According to ωB97M-V/SMD//B3LYP-D4, the first intermediate of Br2-mediated aqueous oxidation of the Al-N bond in Al(OH)2(H2O)-NH2, a cluster representing AlN (3 further explicit waters, etchant at 1 mol/L, multistep oxidation; at this point: with the bond whole and no new group other than water on the metal) has a Wiberg bond index of the Al–N bond to the leaving group of 0.40, a charge of the central Al in Knizia's intrinsic atomic orbital scheme of 1.49 e and a net atomic charge of the leaving N from IAO population analysis of -0.80 e.